Simulation summary

1. gaseous AlH2(NMe2), name: (dimethylamido)dihydridoaluminium: B2GP-PLYP-D3(BJ)//ωB97X-D3(BJ) (remark: not checked against measurements; the ion is at best metastable) EA_ad -0.12 eV, VDE of the anion 0.53 eV